{"formula": "amorphous SiO2 with an areal OH density of 4.1 groups/nm²", "case": "reaction O-H* + (O)2InMe* → (O)3In* + CH4 (later ligand exchange; following O-H* + InMe3 → O-InMe2* + CH4 and then O-H* + O-InMe2* → (O)2InMe* + CH4; the grafted In is bonded to two O of the surface), surface cell area 1.45 nm²", "xc": "transition-state theory on HSE06-D3(BJ)//r²SCAN+rVV10", "remark": "r2SCAN+rVV10 missed its lab check on barriers; may be largely strain; one patch of a glass that a learned potential made", "log₁₀ of the first-order rate constant for crossing the barrier from the start of the path, in s⁻¹, at 100 °C": -5.3, "log₁₀ of the first-order rate constant for crossing the barrier from the start of the path, in s⁻¹, at 200 °C": -1.5, "log₁₀ of the first-order rate constant for crossing the barrier from the start of the path, in s⁻¹, at 300 °C": 0.9, "log₁₀ of the first-order rate constant for crossing the barrier from the start of the path, in s⁻¹, at 400 °C": 2.6}
{"formula": "clean Si(001)-(2×1) surface", "case": "reaction PH2C(CH3)3(g) → PHC(CH3)3* + H* (dissociative adsorption) at the two atoms of one dimer (bare Si and bare Si), surface cell area 2.36 nm²", "xc": "transition-state theory on HSE06-D3(BJ)//r²SCAN+rVV10", "remark": "r2SCAN+rVV10 missed its lab check on barriers", "log₁₀ of the first-order rate constant for reaction from the adsorbed state, in s⁻¹, at 400 °C": 6.9, "log₁₀ of the first-order rate constant for reaction from the adsorbed state, in s⁻¹, at 600 °C": 8.3, "log₁₀ of the first-order rate constant for reaction from the adsorbed state, in s⁻¹, at 800 °C": 9.2, "log₁₀ of the first-order rate constant for reaction from the adsorbed state, in s⁻¹, at 1000 °C": 9.9}